Computed values

When CdZn5S4Te2 [R3] is calculated with PET-OMat-S (machine-learned potential), the lowest zone-center optical phonon frequency (negative if imaginary) is 48.82 cm-1.
When Au2InSeS2 [Cc] is calculated with vdW-DF-cx, the DOS near EF (about ±0.4 eV) is 0.211 states/eV per atom.
We ran PBEsol on Co2Pt2PdMn2Ni [C2/m] and found that its DOS near EF (about ±0.2 eV) is 1.173 states/eV per atom, its spin polarization near EF is -15.26 %, its GH is 104.5 GPa, its VRH-averaged elastic modulus E is 266.1 GPa, its largest atomic spin magnetic moment is 3.214 Bohr magnetons and its νH is 0.273.
When MgIn4Sb4S [R3m] is calculated with HSE06, the computed bandgap energy is 0.43 eV.
When Sc5P4Sb [R-3m] (same cell size and shape as Y5P4Sb) is calculated with HSE06, the computed bandgap energy is 0.00 eV.
We ran LDA on CdPb2ZnO4 [Imm2] (remark: doubtful) and found that its hole effective mass mh* harmonically averaged over directions is 1.365 m_e.
We ran rev-vdW-DF2 on VSe2 [R3m] and found that its ρ is 5.897 g cm⁻³, its average nearest-neighbour interatomic distance is 2.484 angstrom, its cell length a is 3.322 angstrom, its c-axis lattice parameter is 36.92 angstrom and its mean V-site bond distance (CN = 6) is 2.485 angstrom.
Experiment gives InGaO3 (β-Ga2O3 type, C2/m) a band gap of 3.3 eV (approximate). We ran PBEsol on InGaO3 II and found that its computed bandgap energy is 1.52 eV.
We ran HSE06+D3 on InSiS3 [P-31m] and found that its computed Eg (direct) is 3.005 eV.
We ran PBEsol on VO2 [Fm-3m] and found that its magnetic moment per atom is 0.33 μB/atom.
We ran PET-OMAD-S (machine-learned potential) on Hg3PI3 [Pm] and found that its bulk modulus B0 is 17 GPa.
We ran HSE06+D3(BJ) on C12H8O4S4 [C222_1] and found that its computed Eg (direct) is 2.601 eV.